When ordered W₀.₃₇₅Mo₀.₆₂₅ [Im3̄m, #229] is calculated with optB88-vdW, the density of states N(E) averaged over approximately EF ± 0.4 eV is 0.614 states/eV per atom.
We ran DD-PBE0 on Cl₆K₃Y [R3̄, #148] and found that its calculated maximum gap around the Fermi energy is 8.955 eV and its calculated energy gap between occupied and unoccupied states is 8.955 eV.
We ran HISS on a neutral Si antisite on the Sn site in ordered Sn₀.₂Si₀.₈ [Cm, #8] (supercell of 30 atoms) and found that its calculated maximum gap around the Fermi energy is 0.942 eV and its calculated energy gap between occupied and unoccupied states is 0.942 eV.
We ran EV93 on Al₂As₃Ga [P6₃mc, #186] and found that its calculated band gap is 1.51 eV.
We ran DFT-r2SCAN on a neutral Ga antisite on the Zn site (next to 2 Ga and 1 Zn) in Ba₃Ga₂Zn₄ [C2/m, #12] (27-atom cell, chemical potentials of the pure elements) and found that its formation energy E_f is -0.60 eV.
We ran DFT-r2SCAN on neutral H at an interstitial site in Al₂Si₂Yb [P3̄m1, #164] (supercell of 30 atoms) and found that its largest displacement of a host atom is 0.153 angstrom.
When CaIn₃MgSr₃ [R3m, #160] is calculated with DFT-r2SCAN, the density of states N(E) averaged over approximately EF ± 0.4 eV is 0.548 states/eV per atom, the shear modulus (VRH average) is 18.82 GPa, the VRH Young's modulus is 46.58 GPa, the enthalpy of mixing ΔH_mix from the R3̄m end members Sr₄MgIn₃ and Ca₄MgIn₃ is 12.25 meV per atom, the νH is 0.237 and the speed of sound (longitudinal, polycrystalline) is 3.578 km s⁻¹.
When Zr incorporated on the vanadium sublattice in Ga₄MgV₂ [I4/mmm, #139] (1 in every 8 substituted) is calculated with DFT-PBEsol (remark: doubtful), the electron spin polarization in an energy window around EF is -4.43 %, the net spin magnetic moment per cell is 0.706 Bohr magnetons and the maximum atom-resolved spin moment is 1.012 Bohr magnetons.
We ran DFT-r2SCAN on the SnTiZr (100) surface [I4/mmm, #139] (7.9 Å thin film) (remark: doubtful) and found that its surface energy is 1.83 J/m^2.
When Sn incorporated on the P sublattice in Cu₃PSe₄ [I4̄2m, #121] (1 in every 5 substituted) is calculated with MACE-MPA-0 (machine-learned potential), the substitution energy is -0.99 eV.
We ran DFT-r2SCAN on the C₂NTi₆ (100) surface [P4₂/mnm, #136] (9.9 Å thin film) and found that its work function Φ is 2.96 eV.
We ran TM on the Ir₂Rh₃ (010) surface [P2₁/m, #11] (7.6 Å thin film) and found that its density of states N(E) averaged over approximately EF ± 0.2 eV is 1.735 states/eV per atom.